compound & symmetry & system & theory & remark & result & experiment \\
\hline
AgC4N3 & No. 46 & mercury substitutional on silver (Hg_{Ag}), 1 out of 4 & LDA+U & - & calculated widest gap in the density of states around EF 1.872 eV; calculated energy separation between the highest filled and lowest empty states 0.000 eV & - \\
PtIr2 & No. 139 & (100) surface plane, 9.6 Å thick layer & MS-B86bl & doubtful: it includes the strain energy of another functional's geometry & surface formation energy 2.83 J/m2 & - \\
CrAs2 & Pnn2 & - & optB86b-vdW & - & maximum atom-resolved spin moment 2.141 μB & - \\
CuCo3Nb2 & No. 40 & (010) surface plane, 12.3 Å thick layer & HSE12s & - & near-Fermi-level density of states (DOS, window half-width ≈ 0.2 eV) 0.458 states/eV per atom; spin polarisation near the Fermi level -7.37 %; maximum atom-resolved spin moment 2.490 μB & - \\
ordered Cd0.5Hg0.5S0.5Se0.5 & No. 8 & bromine substitutional on sulfur (Br_{S}) (site 1 of 4), 1 out of 8 & vdW-DF-cx & doubtful: it includes the strain energy of another functional's geometry & ΔE_sub 0.11 eV & - \\
MgCaO4 & No. 14 & - & DFT-PBEsol & doubtful & electron effective mass 2.01 m₀ & - \\
H4NF & No. 215 & - & DFT-HSE06 & - & unit cell dimension a 3.280 Å; calculated density 1.743 g/cm3; nearest-neighbor distance averaged over all atoms 1.163 Å; average distance from F to its 4 nearest neighbors 1.806 Å & H4NF (solid, P63mc): density 1.009 g/cm³ (298 K) \\
Al2Ga4P3As3 & No. 6 & silicon substitutional on phosphorus (Si_{P}) (site 1 of 3), 1 out of 6 & DFT-PBEsol & - & calculated widest gap in the density of states around EF 0.733 eV; calculated energy separation between the highest filled and lowest empty states 0.000 eV & - \\
CuF3 & C2/m & - & r²SCAN+D4 & - & maximum atom-resolved spin moment 1.204 μB & - \\
TiHf2C2 & No. 12 & (010) surface plane, 9.2 Å thick layer & DFT-r2SCAN & - & near-Fermi-level density of states (DOS, window half-width ≈ 0.2 eV) 0.327 states/eV per atom & - \\
GaZn3Ca & No. 107 & lead substitutional on gallium (Pb_{Ga}), 1 out of 5 & PET-OMAD-S (machine-learned potential) & - & ΔE_sub 0.53 eV & - \\
AlZn2Cu & - & (100)-oriented film, roughly 9 angstroms thick, using the ordered phase's crystallographic axes, outermost aluminum atoms replaced by gallium & DFT-HSE06 & doubtful & near-Fermi-level density of states (DOS, window half-width ≈ 0.2 eV) 0.253 states/eV per atom & - \\